First-principles data

Sc<sub>2</sub>OsZn in No. 225 by DFT (r2SCAN) -> shear modulus 51 GPa, Young's modulus 136 GPa
Sc<sub>4</sub>O<sub>5</sub> in No. 87 by r²SCAN+rVV10 -> shear modulus 106 GPa, Young's modulus 264 GPa
Ag<sub>2</sub>Zn(CO<sub>3</sub>)<sub>2</sub> in No. 148 by DFT (r2SCAN) -> shear modulus 20 GPa, Young's modulus 57 GPa
Ce<sub>2</sub>Co<sub>12</sub>Ge<sub>7</sub> in No. 174 by DFT (r2SCAN) -> shear modulus 52 GPa, Young's modulus 139 GPa
Ta<sub>4</sub>Pd<sub>3</sub>Te<sub>16</sub> in No. 12 by r²SCAN+rVV10 -> shear modulus 19 GPa, Young's modulus 48 GPa
Y<sub>15</sub>ScAu<sub>16</sub> in No. 225 by DFT (r2SCAN) -> shear modulus 34 GPa, Young's modulus 92 GPa
Ca<sub>3</sub>Ga<sub>3</sub>Si<sub>2</sub> in No. 63 by DFT (r2SCAN) -> shear modulus 38 GPa, Young's modulus 93 GPa
Ta<sub>2</sub>NbPt<sub>3</sub> in No. 51 by DFT (r2SCAN) -> shear modulus 125 GPa, Young's modulus 323 GPa
Sc2SiTe in P63/mmc by DFT (r2SCAN) -> shear modulus 45 GPa, Young's modulus 113 GPa
La2GdO3 in P-3m1 by DFT (r2SCAN) -> shear modulus 71 GPa, Young's modulus 182 GPa
ZrVP in No. 62 by r²SCAN+rVV10 -> shear modulus 117 GPa, Young's modulus 292 GPa
scheelite calcium tungstate by r²SCAN+U -> shear modulus 38 GPa, Young's modulus 99 GPa; vs observed: shear modulus = 37.18 GPa (tetragonal, 295 K, Hill average of single-crystal elastic constants), Young's modulus = 96 GPa
Cd<sub>8</sub>Zn<sub>23</sub>CrTe<sub>32</sub> in No. 111 by r²SCAN+rVV10 -> shear modulus 20 GPa, Young's modulus 52 GPa
Zr<sub>10</sub>Sn<sub>7</sub> in No. 162 by r²SCAN+rVV10 -> shear modulus 60 GPa, Young's modulus 154 GPa
γ-TiAl in P4/mmm by DFT (r2SCAN) -> shear modulus 76 GPa, Young's modulus 187 GPa; vs observed: TiAl (γ, P4/mmm): shear modulus = 70.1 GPa, Young's modulus = 175 GPa
BaPtSn<sub>3</sub> in No. 107 by DFT (r2SCAN) -> shear modulus 32 GPa, Young's modulus 82 GPa
Mg<sub>4</sub>ZnSe<sub>5</sub> in No. 4 by DFT (r2SCAN) -> shear modulus 19 GPa, Young's modulus 51 GPa
Pt5B2 in C2/c by DFT (r2SCAN) -> shear modulus 34 GPa, Young's modulus 98 GPa
BiTaO4 in P-1 by DFT (r2SCAN) -> shear modulus 59 GPa, Young's modulus 147 GPa
Al2GeTe in I-42d by r²SCAN+rVV10 -> shear modulus 33 GPa, Young's modulus 82 GPa
V6Si5 in Ibam by DFT (r2SCAN) -> shear modulus 131 GPa, Young's modulus 316 GPa
TaMn<sub>3</sub>Ni<sub>12</sub> in No. 123 by DFT (r2SCAN) -> shear modulus 100 GPa, Young's modulus 255 GPa
Lu2WO6 in P2/c by r²SCAN+U -> shear modulus 86 GPa, Young's modulus 222 GPa
Pr<sub>2</sub>MgGe<sub>2</sub> in No. 127 by DFT (r2SCAN) -> shear modulus 50 GPa, Young's modulus 121 GPa